First-principles data

[Boltzmann equation in PET-OMat, on a structure that the potential relaxed and DFT didn't] Nd2Ge2O7 [P41212], temperature: 300: average κL at 300 K (MLIP, BTE) = 2.59 W/m·K, maximum directional lattice thermal conductivity κ_lat at T = 300 K (BTE with MLIP force constants) = 2.60 W/m·K, smallest eigenvalue of κ_lat (ML potential, phonon BTE, T = 300 K) = 2.58 W/m·K, MLIP-based Boltzmann-transport lattice thermal conductivity anisotropy (highest/lowest direction) at 300 K = 1.01, average lattice thermal conductivity without isotope scattering at 300 K from the Boltzmann transport equation with a machine-learned interatomic potential = 2.60 W/m·K, average phonon linewidth as a percentage of frequency at 300 K from a BTE calculation with a machine learning potential (MLP) = 2.4 %